Simulation summary

| formula | space group | method | bulk resistivity at room temperature [micro-ohm cm] |
|---|---|---|---|
| Pt2CuSi | P4/mmm | PBEsol | 16.4 |
| TiMo | Amm2 | r²SCAN | 32.5 |